Within PBEsol ΔSCF on r2SCAN+rVV10 geometries, a surface Ru atom (bonded to 9 Ru, and to O and Ru of the adsorbate; level with the adsorbate-free surface's top heavy atom) beside intact adsorbed Ru(acac)3 on bare Ru(0001) (coverage 0.63 per nm²) (remark: its lab check passed, but had no case like this; partly dissociated, with a bond stretched by over 18%) is found to have a core-level Ru 3d5/2 binding energy (from the Fermi level, calibrated to one measured line) of 279.94 eV and a core-level Ru 3d5/2 binding-energy shift (relative to the substrate's own line) of -0.05 eV.